Calculated properties

At the rVV10 level, a two-dimensional (2D) nanosheet of nickel tin selenide Ni₅SnSe₂ (I4/mmm, tetragonal) (2-layer stack) shows a DOS within ~0.2 eV of E_F of 0.661 states/eV per atom.
At the DFT (r2SCAN) level, the intermetallic SrGa₅(112̄0) surface (P6/mmm, hexagonal) (6.8 Å thick) shows a DOS within ~0.2 eV of E_F of 0.298 states/eV per atom.
According to r²SCAN+D3(BJ), the intermetallic Hf₅Bi₄(0 0 1) surface (I4/m, tetragonal) (7.6 Å thick) has a DOS within ~0.2 eV of E_F of 0.754 states/eV per atom.
According to mBEEF, the intermetallic Ru₃Pt₂Ag(0 1 0) surface (Cm, monoclinic) (4.1 Å thick) has a DOS within ~0.2 eV of E_F of 1.422 states/eV per atom.